Computed values

- SiO2 (amorphous, 4.1 surface OH per nm²), surface O atom (bonded to 2 Si, and to Ti of the adsorbate; 0.8 Å below the adsorbate-free surface's top heavy atom) beside intact adsorbed Ti(OMe)4, coverage 0.69 per nm²: HSE06 ΔSCF on r²SCAN+rVV10 geometries (remark: its lab check passed, but had no case like this; one small patch, and a learned potential made the glass; the surface is metastable, as it has a lower form) binding energy E_b of the oxygen 1s level with respect to the vacuum level of the surface without adsorbates (calibrated to one measured line) 537.55 eV, O 1s CLS relative to the substrate component -0.62 eV
- hydroxylated monoclinic HfO2(-111), with 2.3 terminal OH and 2.3 bridging OH per nm², surface O atom (bonded to Hf, and to Hf of the adsorbate; accepting an H bond from O; level with the adsorbate-free surface's top heavy atom) beside the adsorbed product of the step O-Hf(C5H5)(NMe2)2* + H2O → O-Hf(C5H5)(NMe2)(OH)* + HNMe2 (earlier: HfCp(NMe2)3 binds at O-H and loses NMe2 as HNMe2), coverage 0.76 per nm²: PBEsol ΔSCF on r²SCAN+rVV10 geometries (remark: its lab check passed, but had no case like this; the product may have lower forms) binding energy E_b of the oxygen 1s level with respect to the vacuum level of the surface without adsorbates (calibrated to one measured line) 535.02 eV, O 1s CLS relative to the substrate component -0.33 eV